Computed values

## Li3BiS3 (P21/m)
r²SCAN+rVV10, averaged at 300 K results
direction-averaged hole mass: 0.37 m_e